First-principles data

Sc3Ir2Co (space group Cmmm), (010) surface, 13.4 Å film by PET-OMat-S (machine-learned potential) => surface energy per unit area 1.73 J/m²
hexagonal YIr$_5$ (space group P6/mmm) by MACE-MPA-0 (machine-learned potential) => ΔE$_f$ -0.26 eV/atom
tetragonal CuMn$_2$InSe$_4$ (space group I$\bar{4}$2m), $\mathrm{O_{i}}^{0}$, 32-atom cell, from the pure elements by GGA-PBEsol => formation energy E$_f$ -0.01 eV
(11$\bar{2}$0)-oriented trigonal Cd$_2$ZnSSe$_2$ surface (space group P3m1), 8.3 Å film by HSE06 hybrid DFT => surface energy per unit area 0.32 J/m²
(110)-oriented orthorhombic VO$_2$ surface (space group Cmcm), 14.0 Å film by GGA-PBEsol => average DOS within approximately ±0.2 eV of the Fermi level 0.462 states/eV per atom, spin polarization P close to the Fermi level 98.98 %, highest spin magnetic moment among all atomic sites 1.299 μ_B
La3Al4Sn2 (space group C2/m) by r2SCAN meta-GGA => V/N 26.4 Å3/atom
trigonal Hf$_2$TiV$_2$Se$_{10}$ (space group P$\bar{3}$m1), neutral vanadium-on-hafnium antisite, 45-atom cell by PBEsol+DMFT => maximum PM-phase persistent d-shell moment 1.588 μ_B, max. d-shell μ$_{inst}$ 2.222 μ_B
TaCu5 (space group P4/mmm), (110) surface, 7.7 Å film by HSE06 hybrid DFT => calculated band-gap energy 0.00 eV
tetragonal KInTe$_2$ (space group I4/mcm) by r2SCAN meta-GGA => G$_{Hill}$ 11.79 GPa, E$_{VRH}$ 29.25 GPa, C11 30.51 GPa, C12 12.00 GPa, C13 7.71 GPa, C33 56.88 GPa
(101)-oriented scheelite YNbO$_4$ surface, 4.7 Å film by GGA-PBEsol => ionisation energy 5.84 eV
trirutile Ta$_2$VO$_6$, $\mathrm{F_{O}}$ (site 2 of 2), 1 in 24 by PBEsol+DMFT (remark: not the ground state) => maximum PM-phase persistent d-shell moment 2.926 μ_B, max. d-shell μ$_{inst}$ 3.039 μ_B
trigonal SrInAlGe$_2$ (space group P3m1), $\mathrm{Tl_{Al}}$, 1 in 9 by DFT-LDA (remark: doubtful: it includes the strain energy of another functional's geometry) => substitution energy E$_{sub}$ 0.54 eV